Computed values

According to r2SCAN+SOC, the (10-10) surface of La3Au2Ag3 (P-62m) (6.4 Å film) has a work function of 3.08 eV.
According to GGA-PBEsol, YLuO₃ (112̄0) (R3c) (8.5 Å slab) has a surface energy of 1.33 J/m².
At the r²SCAN level, a (110) slab of MgIr₄ (≈13-Å-thick layer, film plane {210} in the underlying cubic frame, outermost Ir exchanged for Ru) shows a work function of 4.71 eV.
At the HSE level, Mg₂La₃In (1 1 0) (P4/mmm) (13.8 Å slab) (remark: doubtful: it includes the strain energy of another functional's geometry) shows a surface energy of 0.80 J/m².
At the r²SCAN level, Ag substituting for Ti in Hf2NbTi2C5 (R-3m) (1 in 8) shows a substitution energy of 7.68 eV.
According to HSE, a neutral Zn-on-Mg antisite defect (Zn_Mg) (site 2 of 2) in Mg₂HgZn₃Te₆ (P3m1) (36 atoms per supercell) has a calculated widest gap near the Fermi level of 1.336 eV and a calculated gap between filled and empty levels of 1.336 eV.
According to HSE, Ag₂HgGeTe₄ (1 0 0) (I4̄2m) (12.7 Å slab) has an electron affinity of 4.68 eV.
According to r²SCAN, GdFe₂B₂ (I4/mmm) has a density of states within about 0.2 eV of the Fermi level of 0.522 states/eV per atom, a spin polarisation near the Fermi level of -39.07 % and a largest spin moment on one atom of 7.122 μB.
At the GGA-PBEsol level, Zr₃Hf₃GeSi₂ (P6̄2m) shows a formation energy of -0.76 eV per atom.
According to SevenNet-0 (machine-learned potential), Y₃RhAl₃Sn₂ (P6̄2m) has a lowest optical phonon at the zone centre (negative if imaginary) of 65.54 cm⁻¹.
According to MS2, Rb at the Ba position (Rb_Ba) in BaSb₂P (C2/m) (1 of 8 replaced) (remark: doubtful: it includes the strain energy of another functional's geometry) has a substitution energy of 1.91 eV.
At the WC level, a neutral N interstitial in CaPdIn (P31m) (27-atom cell) shows a density of states within about 0.4 eV of the Fermi level of 0.452 states/eV per atom.
According to r²SCAN, Sc₆RhAs₂ (101̄0) (P6̄2m) (6.3 Å slab) has a mean distance to the nearest neighbour of 2.669 Å, a distance between the film's outermost nuclei of 4.821 Å and a shortest distance between two atoms of 2.645 Å.
At the GGA-PBEsol level, a neutral vacant Sr site (Va_Sr) (site 4 of 5) in Sr₁₄CaMg (P4/mmm) (32 atoms per supercell) shows a density of states within about 0.4 eV of the Fermi level of 1.315 states/eV per atom.
At the GGA-PBEsol level, Mo substituting for Ru in TaRuCu2 (I4/mmm) (1 in 9) shows a substitution energy of 1.17 eV.
At the AM05 level, In at the Ge position (In_Ge) in GeSi₇ (Pmn2₁) (1 of 4 replaced) (remark: doubtful: it includes the strain energy of another functional's geometry) shows a substitution energy of 1.24 eV.
At the LDA level, tetragonal YNbO₄ (0 0 1) (I4₁/a) (13.6 Å slab) (remark: doubtful: it includes the strain energy of another functional's geometry) shows a surface energy of 1.14 J/m².
According to GGA-PBEsol, Sr₂Cu₄AsSb₃ (P4̄m2) has a density of states within about 0.4 eV of the Fermi level of 0.297 states/eV per atom.
According to HSE, Zr₃Pd₅ (P4/mmm) has a density of states within about 0.2 eV of the Fermi level of 0.390 states/eV per atom.
According to r²SCAN, Cl substituting for S (site 3 of 6) in Ge3Bi2S6 (Cm) (1 in 18) has a density of states within about 0.4 eV of the Fermi level of 0.186 states/eV per atom.
At the MACE-MPA-0 (machine-learned potential) level, Cs₂Ga₂As₂O (1 1 0) (C2/m) (7.6 Å slab) shows a surface energy of 0.34 J/m².
At the r²SCAN level, V substituting for Al in elpasolite Rb2NaAlF6 (Fm-3m) (1 in 4) (remark: doubtful: the run may have ended in a false, metastable or unconverged electronic or spin state) shows a substitution energy of 2.81 eV.
At the AM05 level, Y at the Zr position (Y_Zr) in Rb₂ZrCl₄Br₂ (C2/m) (1 of 4 replaced) (remark: doubtful: it includes the strain energy of another functional's geometry) shows a substitution energy of 0.97 eV.
At the HSE level, a neutral B interstitial in MgB (R-3m) (52-atom cell) shows a density of states within about 0.4 eV of the Fermi level of 0.170 states/eV per atom.
According to optB88-vdW, FeCo₃Ge (0 0 1) (Cmcm) (5.9 Å slab) has a density of states within about 0.2 eV of the Fermi level of 1.065 states/eV per atom, a spin polarisation near the Fermi level of -52.51 % and a largest spin moment on one atom of 2.902 μB.
According to LDA, Ba₄SiGe₇ (R3) (remark: doubtful: it includes the strain energy of another functional's geometry) has an energy of mixing from BaSi2 and BaGe2 in the P4332 structure of 2.131 meV/atom.
At the GGA-PBEsol level, Bi at the Sn position (Bi_Sn) in a sheet of Sn₂GeS₂Se₄ (16.7% Bi-doped) shows a work function of 5.97 eV.
According to WC, Fe₄ZnGa (1 0 0) (C2/m) (14.0 Å slab) has a work function of 3.87 eV.
According to MS0, a neutral vacant Sn site (Va_Sn) in ZrRuFeSn (F4̄3m) (32-atom supercell, referenced to the pure elements) (remark: doubtful: it includes the strain energy of another functional's geometry) has a formation energy of 5.61 eV.
At the PET-MAD-S 1.6 (machine-learned potential) level, the (001) surface of Y3Sc2 (C2/c) (12.4 Å film) shows a surface energy of 1.29 J/m².
According to r²SCAN, BaPdSi (0 0 1) (P2₁3) (13.3 Å slab) has a mean distance to the nearest neighbour of 2.616 Å, a distance between the film's outermost nuclei of 11.95 Å and a shortest distance between two atoms of 2.320 Å.
According to optB86b-vdW, the (100) surface of Pu2Pt2In (P4/mbm) (3.8 Å film) (remark: not the ground state; doubtful: it includes the strain energy of another functional's geometry) has a surface energy of 1.53 J/m².